Simulation summary

HSE06 on r²SCAN geometries gives an O atom (bonded to 1 In, 1 Ga and 1 Zn; 2.75 Å from the defect) at interstitial H (charge -1; as H on metal; nearest metals Zn at 1.7 Å, In at 1.8 Å, In at 2.8 Å, Ga at 3.3 Å and Zn at 3.5 Å) in a-InGaZnO4 model prepared by cooling at 3 K/ps (remark: such values missed their lab check; a learned potential made the glass; usually not the lowest form at this charge) a ¹⁷O NMR quadrupolar coupling parameter C_Q of 5.50 MHz.